[r2SCAN+rVV10] one He atom on free-standing graphene with a trivacancy (remark: r2SCAN+rVV10 missed its lab check on the few such cases measured): transition-state energy ETS for crossing the membrane, relative to the free gas = 1.36 eV, physisorption energy (negative if bound) = -0.016 eV
[HSE06-D3(BJ) on r2SCAN+rVV10 geometries] one HCl molecule on free-standing monolayer 1H-MoS2 with a vacancy of one Mo and all its six S neighbours (remark: r2SCAN+rVV10 missed its lab check on the few such cases measured; the empty opening is metastable; one such state, which may not be the lowest): dissociative adsorption energy E_ads,diss, referenced to the gas-phase molecule = -3.81 eV